We ran r²SCAN+U on CuF6PbRb2 [I4/m] and found that its electrons per atom (filled shells, Cu 3d) is 9.1, its band centre from the valence band top (filled shells, Cu 3d) is -3.47 eV, its electrons per atom (filled shells, F 2p) is 5.7 and its band centre from the valence band top (filled shells, F 2p) is -3.31 eV.
We ran r²SCAN+rVV10 on Ba3ErSb3 [C2/c] (remark: 4f levels left out) and found that its energy above hull is 0.0 meV/atom, its density is 5.87 g/cm³ and its formation energy with spin-orbit coupling is -1.322 eV/atom.
When B3Ba4KO9 [Ama2] is calculated with r²SCAN, the volume is 15.7 Å³ per atom.
When Ga5Pd2Sc4 [P2/m] is calculated with r²SCAN, the permittivity at 633 nm (ε1) is -6.8 and the permittivity at 633 nm (ε2) is 16.
We ran r²SCAN on Sr2ZnGa [Fm-3m] and found that its interband ε2 (3 eV) is 3.9 and its interband ε2 (5 eV) is 5.0.
We ran r²SCAN on Ge6La5 [Cmmm] and found that its mean Bader charge (La) is 1.30 e and its mean Bader charge (Ge) is -1.08 e.
We ran r²SCAN+rVV10 on LaPSe4 [P2_1/m] and found that its elastic constant (C11) is 51.0 GPa, its elastic constant (C12) is 18.9 GPa, its elastic constant (C13) is 18.1 GPa, its elastic constant (C22) is 62.5 GPa, its elastic constant (C23) is 9.6 GPa and its elastic constant (C33) is 20.8 GPa.
We ran r²SCAN+rVV10 on As3CsHg2Mg2 [P-4m2] and found that its mean electron mass is 0.11 electron masses.
We ran r²SCAN shifted to the HSE06 gap on manganese dicyanamide (MnC4N6) [P4_2/mnm] and found that its onset of direct absorption at 1 per μm is 5.14 eV, its calculated onset above band gap is 0.19 eV, its onset of direct absorption at 10 per μm is 5.55 eV, its direct absorption at 589 nm is 0.00 per μm and its efficiency of an ideal solar cell 0.5 μm thick by direct absorption is 0.0 %.
When Cu6Ga6Zr [Immm] is calculated with r²SCAN, the absorption of a small sphere in water (400 to 700 nm) is 11 μm²/μm³ and the absorption of a small sphere in water (700 to 1350 nm) is 4.7 μm²/μm³.
When Cl2EuF2Sr [P4mm] is calculated with r²SCAN, the distance to the next valence band of its spin is 0.00 eV.
When Cu2Ga5Y [Immm] is calculated with r²SCAN, the electrons per atom (filled shells, Ga 4p) is 2.3 and the band centre from the Fermi level (filled shells, Ga 4p) is -4.27 eV.
We ran r²SCAN+rVV10 shifted to the HSE06 gap on Br4Cl2Ga2Hf [C2/m] and found that its refractive index at long wavelengths is 2.10, its electronic permittivity is 4.42, its refractive index at 589 nm is 2.19, its birefringence at long wavelengths is 0.087, its birefringence at 589 nm is 0.112 and its Abbe number is 16.
We ran r²SCAN+U on CrLi2O8V3 [C2/c] and found that its calculated least direct gap is 0.55 eV.
When AgMg2Sn2 [Cmmm] is calculated with r²SCAN, the unscreened plasma energy of free electrons is 7.84 eV, the least unscreened plasma energy over polarisations is 6.81 eV, the lowest plasmon is 12.45 eV, the plasmonic quality −ε1/ε2 at 633 nm is 3.0, the sunlight absorbed by an opaque piece is 13 % and the daylight through a 10 nm film is 24 %.
We ran r²SCAN+rVV10 on La5AgBi3 [P63/mcm] and found that its volume is 31.5 Å³ per atom.